Band gap: theory against experiment

CsB3O5 (P212121): calculated: HLE17, on the r²SCAN structure 7.36 eV; DFT (LDA) 5.67 eV; PBEsol with ACBN0's U's, on the r²SCAN structure 7.89 eV; DFT-PBE 5.27 eV; r²SCAN+D4 6.20 eV; DFT-r2SCAN 6.13 eV; DFT-HSE06 7.21 eV; MS2 5.91 eV | experiment: 7.42 eV (optical gap, absorption edge)
Mo6InSe8 Chevrel phase: calculated: GFN1-xTB (tight binding) 0.00 eV; DFT-PBEsol 0.00 eV; DFT-PBE 0.00 eV | experiment: 0 eV (Mo6PbS8 type, a metal, no gap)
C15 LaOs2 (Fd-3m): calculated: DFT-r2SCAN 0.00 eV; DFT-HSE06 0.00 eV; DFT (LDA) 0.00 eV; LDA+SOC 0.00 eV; revTPSS 0.00 eV; DFT-PBEsol 0.00 eV; DFT-PBE 0.00 eV; WC 0.00 eV | experiment: 0 eV (C15, a metal, no gap)
α-RuP4 (P21/c): calculated: DFT-HSE06 1.49 eV; EV93 0.82 eV; DFT (LDA) 0.62 eV; r²SCAN+rVV10 0.94 eV; GW (G₀W₀@r²SCAN) 1.05 eV; DFT-r2SCAN 0.95 eV; DFT-PBE 0.72 eV; DFT-PBEsol 0.65 eV | experiment: 0.38 eV (r, CdP4 type, powder, 300 to 500 K, thermal gap, twice the resistivity activation energy, resistivity vs temperature)